Task: estimate the HISS result for a single oxygen vacancy with an added SH unit near the amorphous HfO2/amorphous In2O3 heterointerface (0.6 Å deep in a-In2O3, measured from interface 1) (remark: one site in one model; a metastable level in HSE06; the glass itself may hold the carrier; the passivant doesn't stay bonded at the defect; the same calculation in HSE06 missed its lab check).
Answer: defect level (+2/+1) above E_V of a-In2O3 0.99 eV